Calculated properties

| formula | space group | system | theory | magnetic moment per atom [μB/atom] |
|---|---|---|---|---|
| ZrFe6Ge4Si2 | P6/mmm, hexagonal | - | hybrid DFT (HSE06) | 0.00 |
| FeNi9Zn2 | P4/mmm, tetragonal | under an applied pressure of 7.5 GPa | DFT-PBEsol | 0.50 |
| Pu3Ge | P4mm, tetragonal | - | hybrid DFT (HSE06) | 0.00 |
| Co6NiPd | Pm | Pm order with 67% unlike pairs | DFT-PBEsol | 1.37 |